DFT results

Q: What does r2SCAN ΔSCF on r2SCAN+rVV10 geometries give for a C atom (in a molecule with no bond to the surface; bonded to 2 H and 2 C; one of 2 alike) of intact adsorbed 3-hexyne on amorphous HfO2 with 6.7 OH per nm² (coverage 0.84 per nm²) (remark: its lab check passed, but had no case like this; one small patch, and a learned potential made the glass)?
A: The C 1s core ionization energy (relative to the vacuum level of the surface with no adsorbate, calibrated using one experimental peak) is 290.17 eV.

Task: estimate the LAK on r2SCAN geometries result for an O atom (bonded to 3 In at 2.00 to 2.19 Å) in a-In-Ga-O (cation ratio In:Ga = 2:1) (non-defective cell, melt-quench realization 8) (remark: such values missed their lab check; a learned potential made the glass).
Answer: ¹⁷O NMR quadrupolar coupling parameter C_Q 4.22 MHz

Q: What does optB88-vdW//rev-vdW-DF2 give for the reaction TiF4* + H* → TiF3* + HF* on Si/Ti-terminated C54-TiSi2(131) (axes a < b < c) (remark: this method puts whole depositions too far uphill)?
A: The ΔE of reaction with adsorbates at infinite separation is 0.64 eV.

Task: estimate the r2SCAN result for Mo on In's site next to interstitial O in bixbyite In2O3 (Ia-3) (charge +1, C1 symmetry, local vibrational mode: the 6th highest of 6, mostly of atoms other than the defect's O, in a phonon gap) (remark: its lab check passed, but had no case like this).
Answer: harmonic wavenumber ν̃ 278 cm^-1 and harmonic LVM frequency with the defect's ¹⁶O replaced by ¹⁸O 276 cm^-1

Task: estimate the DD-PBE0 on HSE06 geometries result for a Co substitutional on Zr (Co_Zr) in monoclinic ZrO2 (charge +2, spin 5/2, about C1 symmetry, nucleus: Zr with 7 O at 2.02 to 2.28 Å, 3.93 Å from the atom with the most spin) (remark: not checked against measurements; a lower, rearranged state exists; the ground state is unsure).
Answer: ⁹¹Zr quadrupole coupling constant C_Q -44.1 MHz

Task: estimate the ωB97X-D3(BJ) result for the product complex of the gas-phase protolysis TaCp(CO)4 + HI → TaI(CO)4 + CpH (multiplicity: singlet).
Answer: entropy with respect to the infinitely separated reactants (298 K, 1 bar) -153.3 J/(mol K) and Hirshfeld charge of the first reactant fragment 0.20 e

Task: estimate the DD-r2SCAN result for a Rh substitutional on Hf (Rh_Hf) in ordered Hf0.5Zr0.5O2 (Pc) (total spin moment of 1 μB in the -2 charge state and 0 μB in the -3 charge state, with a metastable structure in the -3 charge state).
Answer: E(2-/3-) - E_VBM 5.10 eV and E_CBM - E(2-/3-) 1.23 eV

Q: What does rev-vdW-DF2 give for the reaction CC(CF3)O* → CF3CO* + C* on Rh(100)?
A: The C···C distance in the TS, breaking bond is 1.85 angstrom, the ν_imag of the transition state (magnitude, slab frozen) is 508 cm^-1, the transition-state net Bader charge of the adsorbate is -0.85 e and the ΔZPE‡ (forward) is -0.05 eV.

Q: What does r2SCAN-D4/SMD//B3LYP-D4 give for the aqueous cleavage of the Si-Si bond of SiHF2-SiH3 (a cluster model of silicon) by NH2O⁻ (3 further explicit waters, etchant at 1 mol/L, associative path) (remark: this method missed its lab check; no saddle was found, so a constrained structure stands in for it)?
A: The Gibbs free energy of the first transition state (Si-O bond formation) relative to the separated reactants at 25 °C is 22.9 kJ/mol.

Q: What does r2SCAN molecular dynamics give for the recoil ejection of F from the surface of initially bare Mo(110), then modified (added F: 10.7 per nm²) (kick along the outward normal to the F atom, which has 2 F-Mo bonds to the surface and is outermost, 0.84 nm² cell at 0 K, one trajectory after a recoil of 5.576 eV)?
A: The vertical rise Δz of F at 7.44 fs is 0.54 angstrom, the vertical rise Δz of F at 16.38 fs is 1.06 angstrom, the vertical rise Δz of F at 25.77 fs is 1.50 angstrom, the vertical rise Δz of F at 40.13 fs is 2.03 angstrom and the vertical rise Δz of F at 57.38 fs is 2.57 angstrom.

Q: What does r2SCAN give for N on O's site next to a vacancy of Al in theta-Al2O3 (C2/m) (charge +4, at a 3-fold site of O, Cs symmetry, local vibrational mode: the highest of 3) (remark: its lab check passed, but had no case like this; the structure may be metastable in r2SCAN)?
A: The harmonic wavenumber ν̃ is 1430 cm^-1, the harmonic frequency calculated in the 100-atom host supercell with one k-point is 1431 cm^-1, the harmonic wavenumber after ¹⁴N → ¹⁵N isotopic substitution at the defect N atom is 1396 cm^-1 and the harmonic wavenumber after ¹⁶O → ¹⁸O isotopic substitution of one oxygen atom 1.25 Å from the defect's nitrogen is 1417 cm^-1.

Q: What does HSE06 give for a Co substitutional on La (Co_La) in hexagonal La2O3 (P-3m1) (charge 0, spin 2, about Cs symmetry, nucleus: Co with 4 O at 1.83 to 1.95 Å, part of the defect and with the most spin) (remark: transition-metal guests' couplings missed their lab check; the orbital term is left out, and may be large)?
A: The ⁵⁹Co principal A value of smallest magnitude is -28.5 MHz, the ⁵⁹Co HFC principal value A_ii of intermediate magnitude is -162 MHz, the ⁵⁹Co principal hyperfine coupling constant of largest magnitude is -169 MHz and the cobalt-59 Fermi contact coupling due to core polarisation is -195 MHz.